Simulation summary

compound	system	functional	strain energy [meV/atom]	stress along the uniaxial loading direction (positive for tension) [GPa]
alpha-silicon nitride	-1% [0001] uniaxial strain	PET-MAD-S 1.6 (machine-learned potential)	1.314	-4.024